Q: What does r²SCAN+rVV10//rev-vdW-DF2 give for CH<sub>3</sub>CH(CH<sub>3</sub>)NC(CH<sub>3</sub>)NC(CH<sub>3</sub>)CH<sub>3</sub>* → CH<sub>3</sub>CH(CH<sub>3</sub>)NC(CH<sub>3</sub>)NC(CH<sub>2</sub>)CH<sub>3</sub>* + H* on Cu(111) (remark: not checked against measurements)?
A: The reaction energy relative to isolated adsorbed species, without coadsorbate interactions is -0.32 eV.

Task: estimate the rev-vdW-DF2 result for the reaction Ta((CH3)3CNH)(NH2)* → Ta((CH3)3CNH2)(NH)* on N-terminated ε-TaN(10-11) (remark: this method puts whole depositions too far uphill).
Answer: reaction energy relative to isolated adsorbed species, without coadsorbate interactions 0.39 eV

Task: estimate the RPBE//rev-vdW-DF2 result for CH<sub>3</sub>CH(CH<sub>2</sub>)CH<sub>3</sub> ligand loss from Al(CH<sub>3</sub>CH(CH<sub>2</sub>)CH<sub>3</sub>)F* to give AlF* and CH<sub>3</sub>CH(CH<sub>2</sub>)CH<sub>3</sub>* on the Al-terminated γ-TiAl(110) surface (remark: this method puts whole depositions too far uphill).
Answer: reaction energy relative to isolated adsorbed species, without coadsorbate interactions 0.48 eV

Task: estimate the rev-vdW-DF2 result for the reaction CCHCHCHCCC* → CCCHCHCCC* + H* on Mo(110) (remark: not checked against measurements).
Answer: reaction energy relative to isolated adsorbed species, without coadsorbate interactions -0.52 eV

Task: estimate the RPBE//rev-vdW-DF2 result for the reaction Rh(Me-amd)(CO)2* → Rh(CH3NC(CH2)NCH3)(CO)2* + H* on Si-terminated MnP-type RhSi(011) (axes b < a < c) (Me-amd: N,N'-dimethylacetamidinate) (remark: this method puts whole depositions too far uphill).
Answer: reaction energy relative to isolated adsorbed species, without coadsorbate interactions 0.36 eV

Q: What does optB88-vdW//rev-vdW-DF2 give for Cl–H bond scission in HCl* to give Cl* and H* on CsCl-structured RuSi(110) with mixed Ru/Si termination (remark: not checked against measurements)?
A: The reaction energy relative to isolated adsorbed species, without coadsorbate interactions is -0.72 eV.

Q: What does r²SCAN+rVV10//rev-vdW-DF2 give for dissociation of adsorbed SiHCH3 into SiCH3* and H* on Si-terminated CoSi2(111) (remark: not checked against measurements)?
A: The reaction energy relative to isolated adsorbed species, without coadsorbate interactions is -0.48 eV.

Q: What does r²SCAN+rVV10 give for the reaction [C2H4O]H* + MoO2Cl2 → [C2H4O]MoO2Cl* + HCl at a full inhibitor layer of ethanol (bound by EtOH → C2H5O* + ½ H2; 4.2 per nm²), less one molecule per cell, on pristine Pt(111) (in-plane cell area 1.67 nm²) (remark: not checked against measurements)?
A: The ΔE<sub>r</sub> for forming the adsorbed products from the non-interacting reactants is -0.34 eV and the reaction energy between isolated reactants and isolated products is -0.37 eV.

Task: estimate the RPBE//rev-vdW-DF2 result for the reaction Ru(EtCp)(dmpd)* + H* → Ru(dmpd)* + EtCpH* on Ru(10-15) (EtCpH: 1-ethylcyclopentadiene, dmpd: 2,4-dimethylpentadienyl) (remark: this method puts whole depositions too far uphill).
Answer: reaction energy relative to isolated adsorbed species, without coadsorbate interactions -1.11 eV

Task: estimate the rev-vdW-DF2//r²SCAN+rVV10 result for the reaction Ru(tmm)(CO)3 → Ru(tmm)(CO)3* (between the inhibitors; Ru(tmm)(CO)3 = tricarbonyl(trimethylenemethane)ruthenium) at a full inhibitor layer of (dimethylamino)trimethylsilane (bound by SiMe3(NMe2) → SiC5H14N* + ½ H2; 2.0 per nm²) on bare W(110) (1.48 nm² cell) (remark: not checked against measurements).
Answer: ΔE<sub>r</sub> for forming the adsorbed products from the non-interacting reactants -1.88 eV

Q: What does rev-vdW-DF2 give for the elementary step Ti(NH)I<sub>2</sub>* → Ti(NH)I* + I* at the N/Ti-terminated (100) surface of TiN (remark: this method puts whole depositions too far uphill)?
A: The reaction energy relative to isolated adsorbed species, without coadsorbate interactions is 0.84 eV.

Task: estimate the RPBE//r²SCAN+rVV10 result for the reaction SnH2* → SnH* + H* (decomposition of an adsorbed fragment; the group's H moves to a surface Si atom that is bonded to its site) bridging neighbouring atoms of two dimers in one row (Si and Si) on Si(001)-(2×1) with no spectator adsorbates around the reaction site (in-plane supercell area 2.36 nm²) (remark: not checked against measurements).
Answer: reaction energy to the product, at the best site found -0.95 eV

Q: What does optB88-vdW//rev-vdW-DF2 give for Al(CH<sub>3</sub>)<sub>2</sub>ClI* → Al(CH<sub>3</sub>)<sub>2</sub>Cl* + I* on the Al-terminated Al<sub>3</sub>Ta(110) surface (remark: this method puts whole depositions too far uphill)?
A: The reaction energy relative to isolated adsorbed species, without coadsorbate interactions is -0.24 eV.

Task: estimate the r²SCAN+rVV10//rev-vdW-DF2 result for the CHCHC* fragmentation step giving CHC* + CH* on an Ir(111) slab (remark: not checked against measurements).
Answer: reaction energy relative to isolated adsorbed species, without coadsorbate interactions -0.08 eV

Q: What does r²SCAN on r²SCAN+rVV10 geometries give for the reaction Si-O + HF → Si-F + H-O of one molecule with one Si-O bond in bond-switching model of amorphous SiO<sub>2</sub> at normal density (for one 1.62 Å Si–O bond chosen for its low-energy transition state, attacked Si coordinated by 4 O, leaving O by 2 Si, Si–O–Si angle 122°) (remark: the same calculation in r2SCAN+rVV10 missed its lab check on reaction energies; the glass is a bond-switching model; the attacked bond doesn't fully break)?
A: The product-state energy with the free molecule plus empty glass as the zero of energy (negative = more stable) is -0.43 eV.

Task: estimate the r²SCAN+rVV10 result for the etch step HCl(g) → Cl (on 3 Rh) + H (on 3 Rh) (HCl breaking its H-Cl bond) on bare Rh(111) (0.99 nm² cell) (remark: not checked against measurements; r2SCAN+rVV10's magnetism here may be an artefact).
Answer: energy of reaction, separated reactants to product -2.01 eV